B segregated to the Σ3 (111)[1-10] symmetric tilt GB in body-centred cubic Mo, boundary loaded with 1.45 solute atoms per nm²
functional: RPBE
remark: the same calculation in r2SCAN missed its lab check
segregation energy from its most stable site in bulk Mo (negative if bound) (most stable site): -2.51 eV